When N on O's site next to Sc on Hf's site in HfO2 (space group Pca21) (in its lowest form at each charge) is calculated with DFT-HSE06 (remark: the supercell may bias an open shell's anisotropy; not checked against measurements), the lowest of the three principal elastic dipole components, charge +3, Fermi level pinned to the VBM (positive = lattice dilation) is 2.9 eV, the intermediate principal double-force moment of the defect (elastic dipole, positive = expansive), charge +3, Fermi level at the top of the valence band is 10.6 eV and the largest eigenvalue of the defect force-dipole tensor at charge +3, with the Fermi level at the valence band edge (positive when the defect expands the lattice) is 17.4 eV.